bare iridium (111) substrate, band of the skeletal bend at CH bonded to two C and Pt (mixed with the skeletal bend at C bonded to three C; the lower in wavenumber of 2 such; 2 modes per cell) at the reacting site after the step Pt(MeCp)Me3 → Pt(MeCp)Me2* + Me*, cell area 1.0 nm² by rev-vdW-DF2 (remark: not checked against measurements; other bonds also changed, which the equation doesn't show; the product may have lower forms) -> IR intensity per cell from the dynamic dipole normal to the surface 1.3 km/mol